Computed values

KNaTe (Pnma, no. 62) by G0W0 with spin-orbit coupling → computed bandgap 3.71 eV